Computed values

LiYRhSb in F-43m
functional: TM
heat of formation: -0.9 eV atom⁻¹

ScSe in F-43m
functional: HSE06 hybrid DFT
remark: doubtful: it includes the strain energy of another functional's geometry
heat of formation: -1.4 eV atom⁻¹

BaLaIn2 in P4/mmm
functional: r2SCAN+SOC
remark: doubtful: it includes the strain energy of another functional's geometry
heat of formation: -0.6 eV atom⁻¹

Sr2HfS4 in Pbam
functional: rev-vdW-DF2
remark: doubtful: it includes the strain energy of another functional's geometry
heat of formation: -2.1 eV atom⁻¹

Ga3Al2P2Bi3 in R3m
functional: DFT-LDA
remark: doubtful: it includes the strain energy of another functional's geometry
heat of formation: -0.1 eV atom⁻¹

hexagonal CN4Zr5 in P-6m2
functional: TM
remark: doubtful: it includes the strain energy of another functional's geometry
heat of formation: -1.2 eV atom⁻¹

In4GaP5 in I-4
functional: PET-OMat-S (machine-learned potential)
heat of formation: -0.3 eV atom⁻¹

hexagonal C2CuSbTi4 in P-6m2
functional: PET-OMat-S (machine-learned potential)
heat of formation: -0.6 eV atom⁻¹

Ag2HgSnS3Se in Cm
functional: LDA+SOC
remark: doubtful: it includes the strain energy of another functional's geometry
heat of formation: -0.2 eV atom⁻¹

trigonal LiMgNaSe2 in P3m1
functional: MS1
heat of formation: -1.3 eV atom⁻¹

Cs2HgSiSe4 in I-4
functional: HSE06 hybrid DFT
heat of formation: -0.9 eV atom⁻¹

BeZn2Te3 in Imm2
functional: r2SCAN meta-GGA
heat of formation: -0.5 eV atom⁻¹